First-principles data

| compound | case | method | result |
|---|---|---|---|
| gas-phase TS for protolytic formation of TiBrCl₃ from TiBr₂Cl₂ and HCl with release of HBr | singlet path | ωB97X-D3(BJ) | d(Ti–Br) of the breaking bond 2.64 Å; Mayer bond index of the breaking Ti···Br bond 0.65; d(H–Cl) of the breaking bond 1.54 Å; Mayer bond index of the breaking H···Cl bond 0.46; incipient Ti–Cl bond distance 2.43 Å; Mayer bond order of the developing titanium–chlorine bond 0.68 |
| the transition state of the gas-phase protolysis TiBr4 + CH3CH2OH → Ti(CH3CH2O)Br3 + HBr | singlet path | ωB97X-D3(BJ) | d(Ti–Br) of the breaking bond 2.89 Å; Mayer bond index of the breaking Ti···Br bond 0.45; d(H–O) of the breaking bond 1.32 Å; Mayer bond index of the breaking H···O bond 0.27; incipient Ti–O bond distance 1.86 Å; Mayer bond order of the developing titanium–oxygen bond 0.81 |